hydroxylated α-cristobalite SiO₂(101) (single silanols, 4.9 OH/nm²), band of the rock of CH3 bonded to C (mixed with the antisymmetric Hf-O stretch of O bonded to C and Hf; the 4th highest in wavenumber of 5 such; one mode per cell) at the reacting site after the step O-H* + Hf(OiPr)4 → O-Hf(OiPr)3* + iPrOH, slab model with a cell area of 1.6 nm² by r²SCAN+rVV10 (remark: the product may have lower forms) => contrib. of named motion to band 50 %